| Compound | Symmetry | System | Method | Remark | Result |
|---|---|---|---|---|---|
| double perovskite La2NiPtO6 | - | (010) facet, t_film = 11.3 Å | r²SCAN | - | maximum local spin moment 1.463 μB |
| trigonal BaMgAu2Al2 | P-3m1 | (11-20) facet, t_film = 6.7 Å | mBEEF | doubtful: it includes the strain energy of another functional's geometry | surface energy γ 0.89 J/m2 |
| cubic BFN (Ba2FeNbO6) | Fm-3m | neutral Fe vacancy (VFe), 40-atom supercell, elemental reference states | GGA-PBEsol | not the ground state | formation energy 5.09 eV |
| tetragonal YRh3P | I4mm | neutral Y vacancy (VY), 25-atom supercell, elemental reference states | r²SCAN | - | formation energy 5.38 eV |
| monoclinic strontium molybdate (SrMoO4) | P2_1/c | (001) facet, t_film = 10.5 Å | LDA | doubtful: it includes the strain energy of another functional's geometry | surface energy γ 0.46 J/m2 |
| Li4Sr3Ge2N6 | C2/m | neutral Ge vacancy, 45-atom cell, from the pure elements | r²SCAN | - | formation energy 7.27 eV |
| orthorhombic BaLaNO | Pca2_1 | neutral La vacancy (VLa), 32-atom supercell, elemental reference states | PBEsol+D3(BJ) | doubtful: it includes the strain energy of another functional's geometry | formation energy 8.72 eV |
| Ta2IrGa3 | P63/mmc | neutral Ga vacancy, 36-atom cell | GGA-PBEsol | doubtful: the average over energy may be far from the value at the Fermi level itself, and can even change the other way | DOS within ~0.4 eV of EF 0.527 states/eV per atom |
| orthorhombic Mn2SnS4 | Cmmm | substitutional P impurity at the S site (PS) (5-fold site), on 1 of 16 sublattice sites | r²SCAN | doubtful | total spin magnetic moment of the cell 0.026 μB; maximum local spin moment 4.403 μB |
| V3MnGa2C2 | P3m1 | Pb substituting for Ga (next to 6 Ga and 6 V), 25% Pb | r²SCAN | - | DOS within ~0.4 eV of EF 0.548 states/eV per atom; spin polarization ratio near the Fermi energy -9.13 %; total spin magnetic moment of the cell 4.812 μB; maximum local spin moment 2.586 μB |
| Ag3Te2 | P-421m | (001) surface, 10.2 Å film | r²SCAN | - | DOS within ~0.2 eV of EF 0.621 states/eV per atom |
| Nb4Si4BiSb3 | I4mm | - | GGA-PBEsol | - | formation energy per atom -0.46 eV/atom |
| MgAgCu2 | I-4m2 | - | GGA-PBEsol | - | lowest ω_opt(Γ) (< 0 if imaginary) 109.8 cm⁻¹ |
| tetragonal Sr3Ni4Cu4 | I-42m | substitutional Y impurity at the Sr site (YSr), on 1 of 9 sublattice sites | r²SCAN | - | lattice constant a 7.331 angstrom; unit cell dimension c 7.406 angstrom; avg. dopant–NN distance (8 neighbors) 2.964 angstrom; volume change per atom -1.261 % |
| tetragonal Ta2FeB2 | P4/mbm | substitutional P impurity at the B site (PB), on 1 of 12 sublattice sites | GGA-PBEsol | - | substitution energy 0.37 eV |
| monoclinic PtSeTe | C2/m | neutral Te-on-Se antisite (TeSe) (site 2 of 2), 36-atom supercell, elemental reference states | rVV10 | - | formation energy 0.00 eV |
| CaNiAl | - | (010) film, about 8 Å thick (on the ordered crystal's own axes) | GGA-PBEsol | - | WF 3.10 eV |
| orthorhombic CuCoNiO4 | Imma | substitutional Cl impurity at the O site (ClO) (next to 1 Co, 1 Cu and 2 Ni), on 1 of 16 sublattice sites | vdW-DF-cx | - | total spin magnetic moment of the cell 0.998 μB; maximum local spin moment 0.571 μB |
| Ba2OHI | - | (100) film, about 12 Å thick, orientation given in the ordered crystal's axes, with strontium in place of the outermost barium | HSE | - | computed electronic band gap 4.25 eV |
| tetragonal CaLa2Zn | P4mm | (110) facet, t_film = 10.3 Å | v2-sregTM | - | WF 2.93 eV |
| rhombohedral Y4Zr3O12 | R-3 | (0001) facet, t_film = 8.8 Å | HSE | - | EA 1.63 eV |
| tetragonal Ag4Cu | P4/nmm | (100) facet, t_film = 4.3 Å | HSE | - | computed electronic band gap 0.00 eV |
| monoclinic Mn2Fe3Pd | C2/m | (010) facet, t_film = 7.0 Å | GGA-PBEsol | doubtful | average nearest-neighbour interatomic distance 2.428 angstrom; z_max − z_min of the slab's atomic positions 5.574 angstrom; minimum interatomic distance 2.369 angstrom |
| orthorhombic Sr8Cu7Pd | Amm2 | pair in the close arrangement | r²SCAN | - | DOS within ~0.4 eV of EF 0.566 states/eV per atom |
| orthorhombic YNi3Tl2 | Cmmm | - | r²SCAN | - | DOS within ~0.4 eV of EF 0.872 states/eV per atom |
| HfSe3 | P21/m | In substituting for Se (site 2 of 3), 1 in 24 | r²SCAN+D3(BJ) | doubtful | substitution energy 0.36 eV |
| orthorhombic Mg2La2BiSbO | Cmcm | - | LDA | - | DOS within ~0.4 eV of EF 0.481 states/eV per atom |
| orthorhombic Au3Zn13 | Amm2 | neutral Zn vacancy (VZn) (site 1 of 7), 32 atoms/cell | r²SCAN | - | avg. 1NN radial relaxation around the defect (+ outward, − inward) -0.032 angstrom; largest host-atom relaxation distance 0.088 angstrom |
| rhombohedral Pd2Sn4Sb | R-3m | neutral Sn-on-Sb antisite (SnSb), 28-atom supercell, elemental reference states | GGA-PBEsol | - | formation energy -0.20 eV |
| ScHf3Te8 | C2/m | neutral Sc-on-Hf antisite (site 1 of 2), 24-atom cell, from the pure elements | PET-OMat-S (machine-learned potential) | doubtful: it includes the strain energy of another functional's geometry | formation energy -0.39 eV |
| rhombohedral Hf2Zr2MoC5 | R3m | - | HSEsol | - | DOS within ~0.4 eV of EF 0.165 states/eV per atom |
| tetragonal V4W5 | I4/mmm | (100) facet, t_film = 9.2 Å | vdW-DF | - | magnetization M 0.41 μB/atom |